DFT results

TaMoSi₂C₄ (P3m1), pressurized to 4 GPa by hybrid DFT (HSE06) => min. optical phonon freq. at Γ (imag. as negative) 67.68 1/cm
Y₃HfAl₈ (P3m1), same cell size and shape as Sc₃HfAl₈ by DFT (r2SCAN) => phonon resistivity ρph perpendicular to c at T = 300 K 24.98 μΩ-cm, phonon contribution to the c-axis resistivity at 300 K 37.13 μΩ-cm, electron-phonon coupling strength λ 0.271, mean free path of electrons at 300 K 8.233 nm
IrAl₇ (Pmmm) by hybrid DFT (HSE06) => computed energy band gap 0.00 eV
Nb₂MoZn (P4/mmm) by BLYP (remark: without LO-TO splitting) => top zone-centre optical mode 225 1/cm
Si2Ge3C (Cm) by PET-OMAD-S (machine-learned potential) => θD^el 466.0 K
Hf₃Ru₃BP₂ (P6̄2m) by DFT-PBEsol => E_form -1.04 eV/atom
Nb3W2Mo (P2/m), +2.25% uniaxial strain along [001], other dimensions held by PET-OMat-S (machine-learned potential) (remark: without LO-TO splitting) => top zone-centre optical mode 221 1/cm
K₂MgGeS₄ (I4̄2m) by rev-vdW-DF2 => computed energy band gap 2.73 eV
Sn₃Se₄Te₂ (P3m1) by rVV10 => min. optical phonon freq. at Γ (imag. as negative) 17.42 1/cm
gamma'-MoC (P63/mmc), at 12 GPa by hybrid DFT (HSE06) => min. optical phonon freq. at Γ (imag. as negative) 162.9 1/cm
TaV₂N (C2/m) by DFT (r2SCAN) => intrinsic resistivity at 300 K 23.9 μΩ-cm
GePb3 (I-42d) by hybrid DFT (HSE06) => E_form 0.26 eV/atom